Calculated properties

- Ir self-diffusion along the coincidence interface of Ir(111) with Ti(0001), commensurate 16:13 supercell, rotated 13.9°, with Ti strained 2.7%/2.7%: r²SCAN (remark: this method missed its lab check; an idealized interface; metastable, as the host can rebuild around the defect; the interface's composition is only metastable; a lower structure of the clean boundary exists) formation energy of the Ir vacancy 1.10 eV, formation energy of the Ir self-interstitial -0.19 eV
- Ir self-diffusion along the coherent interface of Ir(111) with Ru(0001), commensurate 1:1 supercell, rotated 0°, with Ru strained 0.5%/0.5%: RPBE (remark: the same calculation in r2SCAN missed its lab check; an idealized interface) formation energy of the Ir vacancy 1.59 eV
- Ir self-diffusion along the coincidence interface of Ir(111) with N-terminated WC-type TaN(0001), 16:13 supercell match, relative rotation 13.9°, with the strain (2.7% and 2.7%) applied to TaN: GGA-PBEsol (remark: the same calculation in r2SCAN missed its lab check; an idealized interface) formation energy of the Ir vacancy 0.90 eV, formation energy of the Ir self-interstitial -0.07 eV